DFT results

DFT-LDA gives Sc-doped anatase TiO2 with 2 Sc substituting for Ti and 1 oxygen vacancy per 12 formula units (lowest-energy configuration found, zero stress, space group P1, axes of the ideal anatase cell with a ≤ b) (remark: the same calculation in r2SCAN+rVV10 missed its lab check; the cell is polar, so this may be a frozen ferroelectric's response) a fractional soft-mode contribution to ε_ion along c of 0.22.

HSE06 on r2SCAN geometries predicts that a Ga atom (bonded to 5 O; 3.58 Å from the defect) at an O vacancy (charge +2; the missing O was bonded to 2 Ga and 1 Zn; nearest metals Zn at 1.9 Å, Ga at 1.9 Å, Ga at 3.0 Å, Zn at 3.3 Å and Ga at 3.5 Å) in amorphous Ga-Zn oxide (Ga:Zn = 2:1) (remark: such values missed their lab check; a learned potential made the glass) has a ⁷¹Ga QCC (C_Q) of 14.7 MHz.

ωB97M-V//ωB97X-D3(BJ) predicts that gas-phase ligand exchange between MoH3Cl2 and SiH4 to form MoH4Cl and SiH3Cl (remark: not checked against measurements) has a H(products) − H(reactants) at 298 K of 64.6 kJ mol⁻¹, a Gibbs free energy of reaction at 100 °C and 1 bar of 59.1 kJ mol⁻¹, a Gibbs free energy of reaction at 200 °C and 1 bar of 57.3 kJ mol⁻¹, a Gibbs free energy of reaction at 300 °C and 1 bar of 55.5 kJ mol⁻¹ and a Gibbs free energy of reaction at 400 °C and 1 bar of 53.6 kJ mol⁻¹.

optB88-vdW//rev-vdW-DF2 gives the reaction Ti(CH3)Cl3* + H* → TiCl3* + CH4* on Si-terminated C54-TiSi2(111) precovered with 17.6 H per nm² (1.36 nm² cell) (remark: the same calculation in rev-vdW-DF2 missed its lab check on clean surfaces' barriers; the layer has a lower arrangement that the search missed; the barrier may be far too high, as the path may not begin at the reactant's lowest pose; the surface itself rearranges; the layer rearranges into a higher form than its reference, and a lower one may exist; the search may have missed a lower arrangement of the layer; may include a further rebuilding of the surface) a change in transition-state energy from the clean surface, with both energies relative to the gas of 1.09 eV.

optB88-vdW//rev-vdW-DF2 gives the reaction AlH3(N(CH3)3)* → AlH3* + N(CH3)3* on Al/Cu-terminated θ-CuAl2(101) (remark: the same calculation in rev-vdW-DF2 missed its lab check; the barrier may be far too high, as the path may not begin at the reactant's lowest pose; it probably has a faster way to split) a saddle-point energy with respect to the gaseous reactant of -0.54 eV.

r2SCAN meta-GGA gives diffusion of the Si self-interstitial along the coincidence interface of B20 CoSi(001) with TiN(001) (matched at 4:9 surface cells, rotated by 0°, TiN strained by -2.4% and -2.4%) (remark: this method missed its lab check; an idealized interface; the host has moments that may be an artifact; not relaxed in its magnetic state; the defect's lowest form includes an antisite, and might come apart; r2SCAN probably overstates its magnetism; the interface was relaxed in a higher electronic state) a lowest activation energy for migration along the boundary minus that in the bulk of 1.26 eV and a migration barrier in the easiest direction minus the bulk's, plus the segregation energy of -3.33 eV.

harmonic transition-state theory on RPBE//rev-vdW-DF2 gives the transfer of one hydrogen atom from CH3CH2OH* to the surface, leaving CH3CHOH*, on Rh(111) initially covered with 1.9 Cp rings/nm² (surface cell area 1.57 nm²) a log10(k_rev/s⁻¹) at 300 °C, per site at unit coverages of 8.7.

DD-r2SCAN predicts that the Au(Si)–C(i) pair in Si (total magnetic moment 2 μB for q = +1 and 1 μB for q = 0) (remark: the same atoms are lower as another defect; the spin is unsure) has a charge-state transition level (+/0) referenced to the VBM of 0.14 eV and a charge-state transition level (+/0) under the CBM of 1.01 eV.

TASK predicts that interstitially incorporated H close to where the SiO2 film meets the Si(001) substrate in model 2 (1.2 Å into the Si from interface 1, bonded to 2 Si at charge +1, bonded to 1 O at charge -1) (remark: one site in one model; the H stays a proton, with its electrons on the stack's own atoms; the same calculation in HSE06 missed its lab check) has a U_eff (q = 0) of 0.34 eV.

RPBE//r2SCAN+rVV10 gives the reaction Cu* + 2 Hacnac(g) → Cu vacancy holding 2 H + Cu(acnac)2(g) (acnac = 4-iminopent-2-en-2-olate) at a top Cu atom (originally bonded to 3 O) on pristine CuO(111) surface (1.39 nm² surface cell) (remark: r2SCAN+rVV10 missed its lab check on which materials etch; another spin state is close in energy; its electronic state is in doubt; r2SCAN+rVV10 distorts this crystal's cell) an overall reaction energy, normalized per atom removed of -0.53 eV.

r2SCAN+rVV10 gives the band of the antisymmetric N-H stretch of weakly hydrogen-bonded NH2 bonded to Hf and Si (the lower in wavenumber of 2 such; one mode per cell) at the reacting site after the step N-H* + N-HfCl3* → (N)2HfCl2* + HCl (earlier: HfCl4 binds at N-H and loses Cl as HCl) on β-phase Si3N4 (0001) surface with areal densities of 6.0 NH2/nm² and 6.0 NH/nm² (cell area 1.5 nm²) (remark: not checked against measurements; the product may have lower forms) an out-of-plane IR intensity per cell of 5.8 km/mol.

LDA on r2SCAN+rVV10 geometries gives a wurtzite-phase Ga0.67Sc0.33N (0001) layer between two grounded Al-terminated RhAl (001) contacts (thickness 8 cation layers, zigzag-chain ordering of the minority cation, RhAl in the CsCl structure strained to the film's in-plane lattice, single domain, abrupt interfaces) (remark: the same calculation in HSE06 missed its lab check) an electron SBH at the interface on the tail side of the polarization vector of 0.50 eV, an electron Schottky barrier height with polarization pointing toward the interface of 1.62 eV, a p-type Schottky barrier with polarisation pointing away from the interface of 2.60 eV and a Schottky barrier for holes Φ_Bp (P toward the contact) of 1.48 eV.

rev-vdW-DF2//r2SCAN+rVV10 gives the reaction OH* + HCOOH → O2CH* + H2O (surface group's replacement) on β-phase Ga2O3(010) surface after hydroxylation, with areal densities of 5.8 nm⁻² for terminal OH and 5.8 nm⁻² for bridging OH (1.37 nm² surface cell) (remark: not checked against measurements) an E_ads before reaction (negative = bound) of -0.96 eV, a reaction energy ΔE, separated reactants → separated products of -0.34 eV, a reaction energy at the most stable site found, from separated reactants to separated products of -0.46 eV, a reaction energy ΔE, separated reactants → adsorbed products (before desorption) of -1.03 eV and an energy required to desorb the gaseous product of 0.69 eV.

ωB97M-V/C-PCM//B3LYP-D4 predicts that Si–O bond cleavage in Si(OSiH3)2(OH)-OH (a cluster model of SiO2) by H2PO4⁻ in aqueous solution (explicit solvation by 3 further H2O, 1 mol dm⁻³ etchant, by an associative mechanism) (remark: this method missed its lab check) has a free energy of the product complex with respect to the isolated reactants at 25 °C of 5.0 kJ mol⁻¹.

r2SCAN meta-GGA predicts that an O atom (bonded to 2 In and 2 Zn; 3.02 Å from the defect) at an O vacancy (charge +2; the missing O was bonded to 1 In and 3 Zn; nearest metals Zn at 2.5 Å, In at 2.8 Å, Zn at 2.9 Å, Zn at 3.0 Å and Zn at 3.1 Å) in amorphous In-Zn oxide (In:Zn = 1:2) (remark: not checked against measurements; a learned potential made the glass; without the cell's charged background, about 0.2 eV higher per unit of positive charge; with the core hole its sign may differ) has an O 1s binding energy shift without final-state effects, relative to the O average in the defect-free film of 0.40 eV and a change in the atom's initial-state O 1s binding energy on introducing the defect of 0.30 eV.

PBEsol ΔSCF on r2SCAN+rVV10 geometries predicts that a C atom (bonded to O and Ni) of intact adsorbed Ni(CO)4 on bare Pnma-NiSi(010) (shortest cell edge along b) (adsorbed at an areal density of 0.89/nm²) (remark: its lab check passed, but had no case like this; the thin slab distorts; the surface is metastable, as it has a lower form; partly dissociated, with a bond stretched by over 18%; at best metastable, as a reacted form is lower) has a binding energy of the C 1s photoemission line (zero at the Fermi level, calibrated using one measured line) of 286.41 eV.